According to rev-vdW-DF2, amidinate ligand transfer to the Al/Sc-terminated Al3Sc(111) surface (AlH2(Me-amd)* → AlH2* + Me-amd*) (Me-amd: N,N'-dimethylacetamidinate) (remark: DFT didn't follow the whole path) has an Al-N bond length in the transition state (breaking bond) of 1.97 Å, a modulus of the imaginary harmonic frequency of the transition structure on a rigid slab of 148 cm⁻¹, a net adsorbate charge at the transition state from Bader analysis of -0.54 e and a zero-point energy correction to the forward activation energy of 0.01 eV.